When a surface O atom (bonded to 3 Hf, and to Ta of the adsorbate; 1.2 Å below the adsorbate-free surface's top heavy atom) beside the adsorbed product of the step O-H* + Ta(NMe2)5 → O-Ta(NMe2)4* + HNMe2 on hydroxylated m-HfO2(-111) surface with terminal OH, bridging OH and H2O coverages of 2.3, 2.3 and 2.3 nm⁻² (θ = 0.76 nm⁻²) is calculated with HSE06 ΔSCF on r²SCAN+rVV10 geometries (remark: its lab check passed, but had no case like this; the product may have lower forms), the BE(O 1s) relative to E_vac of the surface prior to adsorption (single-line experimental calibration) is 534.80 eV and the binding energy offset of the oxygen 1s photoemission peak from the substrate's own peak is 0.08 eV. When a surface O atom (bonded to 2 Zn, and to Ga of the adsorbate; 0.1 Å above the adsorbate-free surface's top heavy atom) beside the adsorbed product of the step O-H* + O-GaMe2* → (O)2GaMe* + CH4 (earlier: GaMe3 binds at O-H and loses Me as CH4) on hydroxylated wurtzite ZnO(0001) (5.6 bridging OH/nm²) (θ = 0.92 nm⁻²) is calculated with r²SCAN ΔSCF on r²SCAN+rVV10 geometries (remark: its lab check passed, but had no case like this; the slab has an unscreened polarization field; the slab's own field lowers the top's lines by roughly 0.2 eV against the substrate's; the product may have lower forms), the BE(O 1s) relative to E_vac of the surface prior to adsorption (single-line experimental calibration) is 532.41 eV, the binding energy offset of the oxygen 1s photoemission peak from the substrate's own peak is -0.86 eV and the initial-state contribution to the substrate-referenced oxygen 1s binding-energy shift is -0.90 eV. We ran r²SCAN ΔSCF on r²SCAN+rVV10 geometries on a surface O atom (bonded to 2 Al, and to Al of the adsorbate; level with the adsorbate-free surface's top heavy atom; one of 2 alike) beside the adsorbed product of the step (O)2AlMe* + H2O → (O)2Al(OH)* + CH4 (earlier: AlMe3 monomer binds at O-H and loses Me as CH4, then the grafted group loses Me as CH4 to another O-H) on hydroxylated α-Al2O3(0001) (15.3 bridging OH/nm²) (θ = 0.73 nm⁻²) (remark: its lab check passed, but had no case like this; the product may have lower forms) and found that its BE(O 1s) relative to E_vac of the surface prior to adsorption (single-line experimental calibration) is 534.20 eV, its binding energy offset of the oxygen 1s photoemission peak from the substrate's own peak is -0.04 eV, its initial-state contribution to the substrate-referenced oxygen 1s binding-energy shift is -0.53 eV and its relaxation contribution to the O 1s chemical shift with respect to the substrate peak is 0.49 eV. We ran r²SCAN ΔSCF on r²SCAN+rVV10 geometries on an O atom (in C6H16O4V; bonded to H and V; accepting 2 H bonds from O, donating an H bond to O; one of 2 alike) of the adsorbed product of the step O-VO(OiPr)2* + H2O → O-V(OH)2(OiPr)2* (earlier: VO(OiPr)3 binds at O-H and loses OiPr as iPrOH) on (101) face of alpha-cristobalite SiO2 carrying 4.9 hydroxyls per square nanometre as single silanols (θ = 0.61 nm⁻²) (remark: its lab check passed, but had no case like this; the product may have lower forms) and found that its BE(O 1s) relative to E_vac of the surface prior to adsorption (single-line experimental calibration) is 537.18 eV, its binding energy offset of the oxygen 1s photoemission peak from the substrate's own peak is -0.79 eV, its initial-state contribution to the substrate-referenced oxygen 1s binding-energy shift is 0.07 eV and its relaxation contribution to the O 1s chemical shift with respect to the substrate peak is -0.86 eV.